DFT results

When gaseous IrCp(N2)⁻ (doublet, anion of: (cyclopentadienyl)(dinitrogen)iridium) is calculated with ωB97X-D3(BJ), the shortest Ir-C distance (center to ligand) is 2.242 Å, the longest Ir-C distance (center to ligand) is 2.302 Å, the Ir-N distance (center to ligand) is 1.850 Å and the Cp-Ir-N angle is 155 degrees.